yttrium on hafnium's site in a stack of monoclinic HfO2(010) sandwiched between TiN(001) electrodes, 2.8 Å from the outermost electrode plane at interface 1, site bonded to 7 O, 9.4×10¹³ cm⁻² | HSE06 (remark: one site in one model; a hybrid's energy for a metal is a doubtful reference; not checked against measurements) | formation energy at the electrode's Fermi level (against hcp Y and hcp Hf) -1.06 eV